Computed values

Al1 Ga5 N6 (Pmm2, No. 25) by SevenNet-l3i5 (machine-learned potential) -> cell volume per atom 11.6 A^3/atom
Ge1 O4 Sn1 (Cmmm, No. 65) by DD-PBE0 -> computed band gap Eg 3.30 eV
Co1 P2 Ru1 Sc1 (I-4m2, No. 119) by DFT (PBEsol) -> bulk resistivity at room temperature 19.2 μΩ cm
Bi4 Ca1 O8 Sr1 (Cm, No. 8) by HSE06+D3(BJ) -> computed band gap Eg 3.75 eV
C2 Ge1 Si1 (P-6m2, No. 187), uniaxial strain ∥ [11-20]: -0.5% by rev-vdW-DF2 -> cell volume per atom 15.0 A^3/atom
In1 K1 O8 W2 (P-3m1, No. 164) by Hartree-Fock -> computed minimum direct band gap 14.49 eV
Ni1 Pt1 Se4 (P2/m, No. 10), lattice fixed to that of PtNiS4 by r2SCAN+D3(BJ) -> DOS near EF (about ±0.2 eV) 0.435 states/eV per atom
In3 N4 Y1 (P-43m, No. 215) by DFT-LDA -> computed band gap Eg 0.61 eV